With RPBE+D4, we obtain for H diffusion along the coincidence interface of Rh(111) with two sheets of graphene (matched at 13:16 surface cells, rotated by 13.9°, graphene strained by -1.6% and -1.6%) (remark: the same calculation in r2SCAN missed its lab check; an idealized interface; its electronic state is unsure; its dispersion energy is unsure) an activation energy including any defect formation (along [-101]) of 0.22 eV, an activation energy including any defect formation (along [1-21]) of 0.22 eV, an activation energy in the easiest direction minus the bulk's of -0.28 eV and an activation energy in the easiest direction minus the bulk's, plus the segregation energy of -0.81 eV.
Calculations on F diffusion along the Σ7 (321)[-111] symmetric tilt grain boundary in bcc W with r2SCAN meta-GGA (remark: this method missed its lab check) yield an activation energy including any defect formation (along [-111]) of 0.41 eV, an activation energy including any defect formation (along [1-45]) of 3.25 eV, an activation energy in the easiest direction minus the bulk's of -0.54 eV and an activation energy in the easiest direction minus the bulk's, plus the segregation energy of -3.81 eV.
Calculations on Cl diffusion along the coincidence interface of Cu(001) with TiN(001) (near-coincidence 13:9 cell, rotated through 33.7°, TiN layer under 1.5% and 1.5% in-plane strain) with r2SCAN meta-GGA (remark: this method missed its lab check; an idealized interface) yield an activation energy including any defect formation (along [110]) of 0.82 eV and an activation energy including any defect formation (along [-110]) of 0.82 eV.
Calculations on Au diffusing along the Σ11 (113)[1$\bar{1}$0] STGB of fcc Cu with DFT (PBEsol) (remark: the same calculation in r2SCAN missed its lab check) yield an activation energy including any defect formation (along [1-10]) of 1.43 eV, an activation energy including any defect formation (along [33-2]) of 1.95 eV, an activation energy in the easiest direction minus the bulk's of -0.50 eV and an activation energy in the easiest direction minus the bulk's, plus the segregation energy of -0.76 eV.